Computed values

Crystal, Functional, Remark, Thermochemical threshold at 0 K [eV]
gas-phase ion-pair formation e⁻ + SiH2(NMe2)2 → SiH2(NMe2)⁻ + NMe2⁺ (rearranged) + e⁻, PBE0-D3(BJ)//ωB97X-D3(BJ), not checked against measurements, 8.63